First-principles data

In the lab, NaMgF3 (orthorhombic perovskite, Pnma) shows a density of 3.058 g/cm³ (298 K). NaMgF3 (Cmcm) (started as Cmc21) was studied in r²SCAN, where its volumetric mass density equals 3.177 g/cm3, its average nearest-neighbor distance equals 2.043 Å, its cell length a equals 2.987 Å, its b equals 9.966 Å, its unit-cell edge length c equals 7.326 Å and its d$_{min}$(Mg–any atom) equals 1.966 Å.
Within PBE, CrWN$_{2}$ (P$\bar{3}$m1) (remark: doubtful) is found to have a volumetric mass density of 11.79 g/cm3, an average nearest-neighbor distance of 2.094 Å, a cell length a of 2.800 Å and a unit-cell edge length c of 21.90 Å.
Within PBE, Pt$_{6}$FeNi$_{7}$ (P4/mmm) is found to have a volumetric mass density of 14.80 g/cm3, an average nearest-neighbor distance of 2.563 Å, a cell length a of 3.110 Å, a unit-cell edge length c of 19.00 Å and a mean distance between the Pt site and its first-shell neighbors of 2.671 Å.
Within PBE+D3(BJ), Ti2ZrS5Se (P3m1) is found to have a volumetric mass density of 3.998 g/cm3, an average nearest-neighbor distance of 2.475 Å, a cell length a of 3.478 Å, a unit-cell edge length c of 16.90 Å and a mean bond length between the Ti site and its 6 nearest neighbours of 2.463 Å.
GePN$_{3}$ (Amm2) was studied in PBEsol, where its volumetric mass density equals 4.090 g/cm3, its average nearest-neighbor distance equals 1.686 Å, its cell length a equals 2.828 Å, its b equals 5.229 Å, its unit-cell edge length c equals 7.996 Å and its mean bond length between the Ge site and its 5 nearest neighbours equals 1.910 Å.
When TlBr (B2, Pm-3m) is measured, the density is 7.557 g/cm³. Within PBE, TlBr (F$\bar{4}$3m) is found to have a volumetric mass density of 4.478 g/cm3, an average nearest-neighbor distance of 3.247 Å, a cell length a of 7.499 Å and a mean bond length between the Br site and its 4 nearest neighbours of 3.247 Å.
WS$_{3}$ (P$\bar{4}$2$_{1}$m) was studied in PBE, where its volumetric mass density equals 3.026 g/cm3, its average nearest-neighbor distance equals 2.178 Å, its unit-cell edge length c equals 3.811 Å and its d$_{min}$(W–any atom) equals 2.130 Å.
Within PBEsol, EuPbS$_{2}$ (R$\bar{3}$m) is found to have a volumetric mass density of 7.009 g/cm3, an average nearest-neighbor distance of 2.902 Å, a cell length a of 4.132 Å, a unit-cell edge length c of 20.35 Å and a mean bond length between the Eu site and its 6 nearest neighbours of 2.875 Å.
ordered HgTe$_{0.5}$S$_{0.5}$ (Cm) was studied in r²SCAN, where its volumetric mass density equals 7.614 g/cm3, its cell length a equals 7.661 Å, its unit-cell edge length c equals 7.256 Å, its interaxial angle β in the conventional cell equals 90.07 degrees and its mean bond length between the Hg site and its 4 nearest neighbours equals 2.715 Å.
Within PBEsol, Au3SbS3 (R3c) is found to have a volumetric mass density of 9.035 g/cm3, an average nearest-neighbor distance of 2.351 Å, a cell length a of 10.54 Å, a unit-cell edge length c of 9.272 Å and a mean bond length between the Au site and its 3 nearest neighbours of 2.553 Å.
Within PBEsol, RuSiS4 (Cmmm) is found to have a volumetric mass density of 4.247 g/cm3, an average nearest-neighbor distance of 2.286 Å, a cell length a of 7.459 Å, a b of 7.550 Å, a unit-cell edge length c of 3.574 Å and a mean bond length between the Si site and its 6 nearest neighbours of 2.285 Å.
Within PBE, LuBi2N3 (Immm) is found to have a volumetric mass density of 11.00 g/cm3, an average nearest-neighbor distance of 2.446 Å, a cell length a of 3.538 Å, a b of 5.030 Å, a unit-cell edge length c of 10.77 Å and a mean bond length between the Bi site and its 6 nearest neighbours of 2.569 Å.
HgCaOSe (P3m1) was studied in PBEsol, where its volumetric mass density equals 6.023 g/cm3, its average nearest-neighbor distance equals 2.362 Å, its cell length a equals 4.045 Å, its unit-cell edge length c equals 6.531 Å and its mean bond length between the Ca site and its 3 nearest neighbours equals 2.344 Å.
Within PBEsol, BaCdBiF (P4/nmm) is found to have a volumetric mass density of 7.684 g/cm3, an average nearest-neighbor distance of 2.826 Å, a cell length a of 4.631 Å, a unit-cell edge length c of 9.629 Å and a mean bond length between the Bi site and its 4 nearest neighbours of 2.984 Å.
PtAu (R$\bar{3}$m) was studied in PBEsol, where its volumetric mass density equals 20.23 g/cm3, its average nearest-neighbor distance equals 2.818 Å, its cell length a equals 2.818 Å and its mean bond length between the Au site and its 12 nearest neighbours equals 2.834 Å.
When SiC (P63mc) is measured, the density is 3210 kg/m³, or 3.21 g/cm³ (6H, 300 K) and a = 3.08, c = 15.1 Å (6H, 300 K). 6H-SiC (P6$_{3}$mc) (started as P63mc) was studied in PBEsol, where its volumetric mass density equals 3.216 g/cm3, its average nearest-neighbor distance equals 1.886 Å, its cell length a equals 3.081 Å, its unit-cell edge length c equals 15.12 Å and its d$_{min}$(Si–any atom) equals 1.885 Å.
Within PBE, MoHfP$_{2}$ (P$\bar{3}$m1) is found to have a volumetric mass density of 8.676 g/cm3, an average nearest-neighbor distance of 2.522 Å, a cell length a of 3.317 Å, a unit-cell edge length c of 6.758 Å and a mean bond length between the Hf site and its 6 nearest neighbours of 2.621 Å.
Within PBEsol, ZrSi5C4Ge2 (P3m1) is found to have a volumetric mass density of 4.194 g/cm3, an average nearest-neighbor distance of 1.983 Å, a cell length a of 3.276 Å, a unit-cell edge length c of 18.11 Å and a mean bond length between the Zr site and its 3 nearest neighbours of 2.121 Å.
Al$_{2}$B$_{2}$As$_{3}$P (P$\bar{6}$m2) was studied in PBE+D3(BJ), where its volumetric mass density equals 4.042 g/cm3, its average nearest-neighbor distance equals 2.199 Å, its cell length a equals 3.381 Å, its unit-cell edge length c equals 13.75 Å and its mean bond length between the As site and its 3 nearest neighbours equals 2.281 Å.
ordered Sc$_{0.75}$Ga$_{0.25}$N (I4/mmm) was studied in PBE, where its volumetric mass density equals 4.855 g/cm3, its average nearest-neighbor distance equals 2.218 Å, its cell length a equals 4.480 Å, its unit-cell edge length c equals 8.883 Å and its mean bond length between the Ga site and its 6 nearest neighbours equals 2.229 Å.
Within r²SCAN, GaScAl$_{2}$O$_{6}$ (Pmma) (Pmma order with 67% unlike pairs) is found to have a volumetric mass density of 4.704 g/cm3, an average nearest-neighbor distance of 1.877 Å, a cell length a of 7.445 Å, a b of 5.168 Å and a unit-cell edge length c of 4.856 Å.
Within PBEsol, YScIn2N4 (R-3m) (R-3m order with 0% unlike pairs) is found to have a volumetric mass density of 6.885 g/cm3, an average nearest-neighbor distance of 2.320 Å, a cell length a of 3.314 Å and a unit-cell edge length c of 63.81 Å.
Within rVV10, Al$_{2}$B$_{2}$N$_{3}$Sb (P$\bar{6}$m2) is found to have a volumetric mass density of 3.398 g/cm3, an average nearest-neighbor distance of 2.199 Å, a cell length a of 3.800 Å, a unit-cell edge length c of 9.354 Å and a mean bond length between the Sb site and its 3 nearest neighbours of 2.194 Å.
Within PBEsol, Na$_{2}$SnTeO$_{6}$ (R$\bar{3}$) is found to have a volumetric mass density of 5.500 g/cm3 and a cell length a of 5.503 Å.